DFT results

r²SCAN+rVV10 gives the reaction O-SiH3* + OH → O-SiH2(OH)* + H (ligand's substitution by a radical; following O-H* + SiH3(NiPr2) → O-SiH3* + HNiPr2; the grafted Si is bonded to one O of the surface) on α-cristobalite SiO2(101) slab with 4.9 single Si–OH groups per square nanometer of surface (periodic cell with a 1.63 nm² cross section) (remark: not checked against measurements; no saddle was found) an activation energy measured from the first image of the path of 0.00 eV and an overall barrier height including desorption, max(E_j − E_i) over all states i and later states j of 0.10 eV.